When Fe3Ni5 [P4/mmm] (at 6 GPa) is calculated with LDA, the net spin moment is 1.3 μ_B/atom.

We ran PBEsol on hafnium zirconium selenide (Hf5ZrSe3) [R3] and found that its formation energy is -0.8 eV atom⁻¹.

When potassium titanium oxide (K2Ti4O9) [C2/m] (P = 16 GPa) is calculated with HSE06 (remark: doubtful), the effective mass of electrons is 2.25 m_0.

We ran r2SCAN on LiMgIr8Zn2Ga4 [I4/mmm] and found that its V/N is 14 A^3/atom.

When the Hf-Al compound Hf2Al [Cmcm] is calculated with PBEsol, the Debye characteristic temperature from elastic data is 287.0 K.

When Cu4Hf2Te5S [Cm] is calculated with MACE-MPA-0 (machine-learned potential), the Hill shear modulus is 20.04 GPa, the polycrystalline Young's modulus (Hill) is 50.02 GPa, the ν (Hill average) is 0.248, the polycrystalline longitudinal sound velocity is 2.882 km s⁻¹, the S-wave velocity of the polycrystalline material is 1.668 km s⁻¹ and the Debye characteristic temperature from elastic data is 189.5 K.

When chalcopyrite LiInTe2 is calculated with LDA, the calculated direct gap E_g,dir is 1.498 eV. Experimentally, LiInTe2 (I-42d) has a band gap of 1.46 eV (chalcopyrite).

When the Pd-Ni compound Pd7Ni [Fm-3m] (AFM, alternating (001) planes) is calculated with PBEsol, the mass density is 11.83 g/cm3 and the avg. NN distance r_NN is 2.711 Å.

When PdO2F2 [P-1] (P = 2 GPa) is calculated with rev-vdW-DF2, the V/N is 12 A^3/atom.

When zirconium copper arsenide (Zr2CuAs2) [P6_3/mmc] is calculated with LDA, the V/N is 17 A^3/atom.

When hafnium vanadium oxide (Hf3V2O10) [R-3m] is calculated with PBEsol, the calculated band gap is 0.0 eV.

We ran r2SCAN on Li3NbS2Se2 [Cmm2] ((100) biaxial strain, ε = -1.6%) and found that its effective mass of electrons is 1.73 m_0.